Calculated properties

crystal; space group; method; result
Ca2Ag3Al2; No. 12; DFT-r2SCAN; electronic DOS at the Fermi energy 0.43 per eV per atom
CaZnSi; No. 194; DFT-r2SCAN; "Ca 3d PDOS at E_F (states/eV/Ca atom) 0.20; Zn 3d PDOS at E_F (states/eV/Zn atom) 0.003; Si 3p PDOS at E_F (states/eV/Si atom) 0.071"